Calculated properties

When the decomposition of adsorbed BC to B and C adatoms on the Ru(0001) facet is calculated with RPBE//rev-vdW-DF2 (remark: not checked against measurements), the ΔE_r (each adsorbed species calculated separately) is -0.10 eV.
We ran r2SCAN on Gd-Nb co-doped m-ZrO2 (P21/c), 12.5 cat% Gd and 12.5 cat% Nb (zero stress, one Zr24Gd4Nb4O64 special quasirandom structure (SQS)) (remark: not checked against measurements) and found that its mean electronic dielectric constant is 4.96.
We ran r2SCAN+rVV10 on layered hexagonal AlN doped with 50 cat% Lu, held flat (zero stress, one Al24Lu24N48 special quasirandom structure (SQS)) (remark: not checked against measurements) and found that its lattice constant a is 3.580 Å and its c lattice parameter is 4.551 Å.
We ran HSE06 on F on O's site next to Li on Zn's site in InGaZnO4 (P2/m) (with its cations ordered, in its lowest form at each charge) (remark: not checked against measurements) and found that its P_min (q = 0), lowest principal value of the elastic dipole tensor P_ij (P > 0 for expansion) is -3.1 eV, its second-largest principal component of the elastic dipole tensor for charge state 0 (positive if the defect expands the lattice) is -0.4 eV and its highest principal component of the elastic dipole tensor, P_max (charge state 0, positive for expansion of the host) is -0.1 eV.
When I* on Ir(111) is calculated with detailed balance with unit sticking on r2SCAN+rVV10//rev-vdW-DF2 (remark: the same calculation in rev-vdW-DF2 missed its lab check on binding energies), the log10 of the desorption rate constant in s⁻¹ at 200 °C is -21.0, the log10 of the desorption rate constant in s⁻¹ at 300 °C is -14.9 and the log10 of the desorption rate constant in s⁻¹ at 400 °C is -10.6.
We ran transition-state theory on ωB97M-V//r2SCAN+rVV10 on the reaction [C8H17S]* + Mo(CO)6 → [C8H17S]Mo(CO)5* + CO at a full inhibitor layer of 1-octanethiol (bound by OctSH + OH* → C8H17S* + H2O; 4.5 per nm²) on a-Al2O3 slab with 7.2 surface OH per nm² (in-plane cell area 1.11 nm², pressure of the gas 10 Pa) (remark: not checked against measurements; a higher saddle may lie on the way; an unconfirmed saddle; one patch of a glass that a learned potential made; the separated products may be too high; the slab has a lower form; with estimated vibrations) and found that its log10(net TOF / s⁻¹) at 150 °C, without competing reactions is -25.3, its log10(net TOF / s⁻¹) at 250 °C, without competing reactions is -20.5 and its log10(net TOF / s⁻¹) at 350 °C, without competing reactions is -17.2.
When Al0.75Sc0.25N (wurtzite), In content 12.5% of cation sites (unstressed, one Al30Sc12In6N48 SQS, uniform polarity inversion across the flat-layer hexagonal state) is calculated with r2SCAN+rVV10, the mean anion–cation relative displacement is 1.143 Å and the mean effective charge of an anion over its switching displacement is -3.00 e.
We ran r2SCAN on C on N's site in wurtzite AlN (P63mc) and found that its r_min(C–N), charge state q = +5 is 1.21 Å, its carbon displacement from the lattice site in the +5 charge state is 1.94 Å, its r_min(C–Al), charge state q = +1 is 1.96 Å and its carbon displacement from the lattice site in the +1 charge state is 0.07 Å.